1. La3In5 in Cmcm: PET-OMat-S (machine-learned potential) Hill shear modulus 14.83 GPa, Hill-averaged Young's modulus 40.46 GPa, Voigt-Reuss-Hill Poisson ratio ν$_{VRH}$ 0.364
2. monoclinic HfNbC in Cm: PET-OMat-S (machine-learned potential) (remark: doubtful: the cell is unstable against strain in DFT) Hill shear modulus 65.55 GPa, Hill-averaged Young's modulus 173.5 GPa, Voigt-Reuss-Hill Poisson ratio ν$_{VRH}$ 0.323, aggregate compressional wave velocity V$_P$ 4.948 km s⁻¹, polycrystalline transverse sound velocity 2.530 km s⁻¹, Debye temperature from elastic constants 339.8 K